rVV10 predicts that GaBr2I (C2/m) (at 1 GPa) has a min. optical phonon freq. at Γ (imag. as negative) of 18.13 cm^-1. HSE06 hybrid DFT gives V4GaSi (P4/mmm) a min. optical phonon freq. at Γ (imag. as negative) of 155.4 cm^-1. DFT-LDA gives In2AlNSb2 (I-4m2) a min. optical phonon freq. at Γ (imag. as negative) of 33.73 cm^-1. HSE06 hybrid DFT gives HfCo2Ga (Fm-3m) (uniaxial [111] strain of -3%) (remark: doubtful) a min. optical phonon freq. at Γ (imag. as negative) of 163.0 cm^-1.